Calculated properties

HSE06+rVV10 on r²SCAN+rVV10 geometries run on Ru adatom on freestanding pristine 1H-WSe2 monolayer, biaxially stretched by 2% (remark: the same calculation in r2SCAN+rVV10 missed its lab check) finished: maximum binding energy over all sites, relative to the free atom (positive = bound) = 2.04 eV, penetration transition-state energy vs. free atom = -1.44 eV
HISS run on oxygen vacancy (V_O) in amorphous indium zinc oxide with In:Zn = 5:1, 174-atom sample no. 2, Fermi level at the conduction band minimum, against ½O2 (remark: a learned potential made the glass; not checked against measurements) finished: E_f at the most stable site (q = +2) = 2.47 eV, E_f at the most stable site (q = 0) = 2.34 eV
harmonic transition-state theory on RPBE//rev-vdW-DF2 run on reaction Si2H6* → 2 SiH3* on Sc/Si-terminated ScSi(010) (axes c < a < b) (remark: the barrier may be too low, as DFT didn't follow the whole path; an earlier saddle may be higher; the saddle is mainly another motion than the bond's breaking) finished: log₁₀ of the forward rate constant k_f (s⁻¹) at 200 °C = 8.8, log₁₀ of the forward rate constant k_f (s⁻¹) at 300 °C = 9.7, log₁₀ of the forward rate constant k_f (s⁻¹) at 400 °C = 10.2, log10 of the reverse rate constant in s⁻¹ at 300 °C, per site at unit coverages = 4.8, log10 of the reactive uptake coefficient per gas-surface collision at T = 300 °C = -0.1
a mean-field microkinetic model on r²SCAN+rVV10//rev-vdW-DF2 (worse than guessing on published processes) run on plasma-free ALD of Ir metal on Ir(111) by successive pulses of IrF6, NH3 and H2, doses: 10 Pa for 2 s then 100 Pa for 10 s then 100 Pa for 10 s, with 5 s purges (remark: this model missed its lab check; no growth of Ir; that may be false, as this functional puts deposition too far uphill) finished: net Ir growth per cycle at 100 °C = 0.00 atoms/nm², net Ir growth per cycle at 200 °C = 0.00 atoms/nm², net Ir growth per cycle at 300 °C = 0.00 atoms/nm², net Ir growth per cycle at 400 °C = 0.00 atoms/nm²
r2SCAN run on CuAu-type GaInAs2, As antisite on the In site (As_In), an ordered alloy, in its lowest form at each charge (remark: not checked against measurements) finished: E(+/2+) - E_VBM = 0.12 eV, pressure dependence of the (+2/+1) level above E_V, d(E_T − E_V)/dP = 4 meV/GPa, rate of change with pressure of E_C − E_T for the (+2/+1) level = 92 meV/GPa
PBE0-D3(BJ) run on the gas-phase reaction SiMe3(OPh) → SiMe3 + OPh finished: d(Si-O) to the leaving ligand in the reactant = 1.671 angstrom, summed Wiberg-Mayer bond order to the departing ligand = 0.73, k_rel (relaxed force constant) of the bond undergoing dissociation = 393 N/m, total Bader charge of the departing ligand in the reactant complex = -0.84 e, D_e (frozen fragment geometries) = 440 kJ/mol
transition-state theory on r²SCAN+rVV10 run on CaMgSi2O6 in the amorphous state, reaction Si-O + H2O → Si-OH + H-O of one molecule with one Si-O bond, at one 1.61 Å bond picked for a low transition state, with the attacked Si bonded to 4 O, and the leaving O to 1 Si and 3 Ca at angles of 94°, 105° and 136° to the bond (remark: not checked against measurements; a learned potential made the glass; other bonds change too; may be several orders of magnitude too high; the search is unsure in glasses with a metal; the highest of 2 saddles; the attacked bond doesn't fully break; no tunnelling or back reaction) finished: decadic logarithm of the rate in s⁻¹, normalised per bond, with the dissolved molecules in equilibrium with 1 bar of gas at 25 °C = -4.2
BEEF-vdW on rev-vdW-DF2 geometries run on clean TiN(100) surface, ordered monolayer of the phosphonic acid C18H39O3P (R-PO(OH)2 → RPO3* + H2, R = octadecyl) (remark: not checked against measurements; a small difference, which magnifies errors) finished: ΔE_rxn per additional molecule for a coverage change from 3.20 to 3.74 nm⁻² (exothermic if negative) = -0.9 eV